{"formula": "hydrogen interstitial (H_i) in low-density amorphous InGaZnO4, density 4.75 g/cc", "case": "168-atom sample no. 8, Fermi level at the conduction band minimum, against ½H2", "xc": "DD-PBE0", "remark": "a learned potential made the glass; the activation energy is too high, to judge by measurements", "E_f + E_m (lowest formation energy, long-range migration barrier), q = +1 [eV]": 1.20}